Simulation summary

[r²SCAN+U] PuCe₃O₄Cl₄ (P4mm, no. 99): CBM effective mass = 5.30 m0
[r²SCAN] Mg₆La₂Ca (P6/mmm, no. 191): cell volume per atom = 29 Å^3/atom
[r²SCAN] Cr₂CuSrO₈ (P-1, no. 2): J_s = 0.078 T
[r²SCAN] CaCuAu (C2/m): intensity reflection coefficient at 450 nm = 53 %, intensity reflection coefficient at 550 nm = 63 %, intensity reflection coefficient at 633 nm = 59 %, intensity reflection coefficient at 650 nm = 58 %